First-principles data

r2SCAN+U gives Cu2Cl3 (Cc) an E_form of -0.69 eV atom⁻¹.
DFT (r2SCAN) predicts that Cs₃CuSn₄ (Pmmn, No. 59) has an atomic volume of 43.0 A^3/atom.
DFT (r2SCAN) predicts that TiAgB (P3̄m1, No. 164) has a Vzz at the B nucleus of 0.03 ×10²¹ V/m².
r2SCAN+rVV10 predicts that K₂U₂VSe₆ (C2/m, No. 12) has a magnetization M of 0.64 μ_B/atom.
hybrid DFT (HSE06) gives C₂₆H₂₂N₂O₁₀S₂ (P1̄, No. 2) a computed band-gap energy of 3.32 eV.
DFT (r2SCAN) gives LaSc₂Cu₆ (P6/mmm, No. 191) a La 5d orbital occupancy per atom of 2.7, a mean energy of the filled lanthanum 5d states measured from the Fermi level of -2.61 eV, a La 4f orbital occupancy per atom of 0.2, a mean energy of the filled lanthanum 4f states measured from the Fermi level of -1.95 eV, a Sc 3d orbital occupancy per atom of 1.8 and a mean energy of the filled scandium 3d states measured from the Fermi level of -1.95 eV.
r2SCAN+rVV10 gives KBeSbSe₃ (P2₁/m, No. 11) an electron effective mass mn* (density of states) of 1.8 m_0, a NC (300 K) of 6e+19 cm^-3, a ΔE to next CB of 0.48 eV, an effective mass of a hole (m*h) of 1.0 m_0, a valence band DOS mass of 3.0 m_0 and an effective density of states for holes at T = 300 K of 1.3e+20 cm^-3.
DFT (r2SCAN) predicts that Ti4GaC2 (Cmcm) has an interband contribution to ε2 at 3 eV of 15 and an interband contribution to ε2 at 5 eV of 10.